crystal, case, functional, remark, result
amorphous Ga-Zn-O with Ga:Zn = 2:1, "O atom (bonded to 2 Ga and 1 Zn; 3.99 Å from the defect) at interstitial H (charge -1; as H on metal; nearest metals Zn at 1.6 Å, Ga at 1.8 Å, Ga at 2.9 Å, Zn at 3.1 Å and Zn at 3.2 Å)", HSE06 on r2SCAN geometries, such values missed their lab check; a learned potential made the glass; usually not the lowest form at this charge, quadrupole coupling C_Q of ¹⁷O -5.19 MHz
amorphous Ga-Zn-O with Ga:Zn = 5:1, "O atom (bonded to 3 Ga; 2.99 Å from the defect) at an O vacancy holding one H (charge +1; as H on metal; the missing O was bonded to 3 Ga and 1 Zn; nearest metals Ga at 1.7 Å, Ga at 2.1 Å, Ga at 2.3 Å, Zn at 2.8 Å and Ga at 3.5 Å)", r²SCAN, such values missed their lab check; a learned potential made the glass, quadrupole coupling C_Q of ¹⁷O 3.82 MHz; field-gradient asymmetry η 0.44
amorphous In2O3, "O atom (bonded to 4 In; 2.91 Å from the defect) at an O vacancy with one H 2.1 Å away (charge -1; as H on metal; the missing O was bonded to 3 In; the metals nearest to the vacant site are In at 1.6 Å, In at 1.8 Å, In at 2.1 Å, In at 3.6 Å and In at 3.8 Å)", HSE06 on r2SCAN geometries, "such values missed their lab check; a learned potential made the glass; it may ionize in a larger cell; metals trap two of the electrons, and in HSE06 such forms are almost never as stable as charge +1", quadrupole coupling C_Q of ¹⁷O 2.63 MHz
amorphous Ga-Zn-O with Ga:Zn = 1:1, "O atom (neighbours Ga at 1.88 Å (which has 4 O), Ga at 1.88 Å (4 O), Ga at 1.89 Å (4 O); 2.84 Å from the defect) at an O vacancy holding one H (charge +1; as H on metal; the missing O was bonded to 1 Ga and 3 Zn; nearest metals Zn at 2.0 Å, Zn at 2.0 Å, Ga at 2.1 Å, Zn at 2.1 Å and Ga at 3.2 Å)", LAK on r2SCAN geometries, such values missed their lab check; a learned potential made the glass, quadrupole coupling C_Q of ¹⁷O 5.36 MHz; field-gradient asymmetry η 0.41
amorphous In-Ga-O with In:Ga = 1:1, "O atom (bonded to 2 In and 1 Ga; 2.82 Å from the defect) at an O vacancy with one H 2.1 Å away (charge -1; as H on metal; the missing O was bonded to 3 Ga; the metals nearest to the vacant site are Ga at 1.7 Å, In at 1.7 Å, Ga at 2.7 Å, Ga at 3.3 Å and Ga at 3.4 Å)", LAK on r2SCAN geometries, "such values missed their lab check; a learned potential made the glass; metals trap two of the electrons, and in HSE06 such forms are almost never as stable as charge +1; includes a lasting rearrangement of the glass", quadrupole coupling C_Q of ¹⁷O 5.83 MHz
amorphous In-Zn-O with In:Zn = 1:2, "O atom (bonded to 2 In and 2 Zn at 2.03 to 2.19 Å), defect-free quenched configuration #4", LAK on r2SCAN geometries, such values missed their lab check; a learned potential made the glass, quadrupole coupling C_Q of ¹⁷O -2.27 MHz
"In-Ga-Zn oxide (amorphous, 3:1:2 metal atomic ratio)", "O atom (bonded to 2 In and 1 Ga; 3.11 Å from the defect) at an O vacancy with one H 3.6 Å away (charge -1; as H on metal; the missing O was bonded to 3 In and 1 Ga; the metals nearest to the vacant site are Zn at 1.5 Å, Ga at 1.6 Å, In at 2.5 Å, Zn at 2.8 Å and Zn at 3.5 Å)", LAK on r2SCAN geometries, "such values missed their lab check; a learned potential made the glass; it may ionize in a larger cell; metals trap two of the electrons, and in HSE06 such forms are almost never as stable as charge +1", quadrupole coupling C_Q of ¹⁷O 4.24 MHz
amorphous In-Zn-O with In:Zn = 1:5, "O atom (bonded to 3 Zn at 1.93 to 1.96 Å), defect-free quenched configuration #4", LAK on r2SCAN geometries, "such values missed their lab check; a learned potential made the glass; the sign means little, as η is near 1", quadrupole coupling C_Q of ¹⁷O 4.00 MHz
amorphous In-Ga-O with In:Ga = 3:1, "O atom (bonded to 3 In and 1 Ga at 1.93 to 2.27 Å), defect-free quenched configuration #8", r2SCAN with semicore states, such values missed their lab check; a learned potential made the glass, quadrupole coupling C_Q of ¹⁷O 1.59 MHz
amorphous InGaZnO4 (cooled at 3 K/ps), "O atom (bonded to 1 In, 1 Ga and 1 Zn; 2.51 Å from the defect) at an O vacancy holding one H (charge -1; as H on metal; the missing O was bonded to 1 In, 1 Ga and 1 Zn; nearest metals Ga at 1.6 Å, In at 1.9 Å, Zn at 1.9 Å, Ga at 3.2 Å and In at 3.5 Å)", r²SCAN, "such values missed their lab check; a learned potential made the glass; metals trap two of the electrons, and in HSE06 such forms are almost never as stable as charge +1; includes a lasting rearrangement of the glass; the sign means little, as η is near 1", quadrupole coupling C_Q of ¹⁷O -3.43 MHz; field-gradient asymmetry η 0.95
"In-Ga-Zn oxide (amorphous, 1:3:2 metal atomic ratio)", "O atom (bonded to 1 Ga and 2 Zn; 2.60 Å from the defect) at interstitial H (charge -1; as a hydroxyl; nearest metals Ga at 2.4 Å, Ga at 2.7 Å, Ga at 2.7 Å, Zn at 2.7 Å and Zn at 2.7 Å)", HSE06 on r2SCAN geometries, "such values missed their lab check; a learned potential made the glass; metals trap two of the electrons, and in HSE06 such forms are almost never as stable as charge +1; includes a lasting rearrangement of the glass", quadrupole coupling C_Q of ¹⁷O 5.06 MHz
amorphous In-Zn-O with In:Zn = 1:3, "O atom (bonded to 1 In and 3 Zn; 2.95 Å from the defect) at an O vacancy with one H 3.7 Å away (charge -1; as H on metal; the missing O was bonded to 4 Zn; the metals nearest to the vacant site are Zn at 1.3 Å, Zn at 1.7 Å, Zn at 1.7 Å, Zn at 2.8 Å and In at 3.3 Å)", r²SCAN, "such values missed their lab check; a learned potential made the glass; it may ionize in a larger cell; metals trap two of the electrons, and in HSE06 such forms are almost never as stable as charge +1; includes a lasting rearrangement of the glass", quadrupole coupling C_Q of ¹⁷O -1.40 MHz; field-gradient asymmetry η 0.88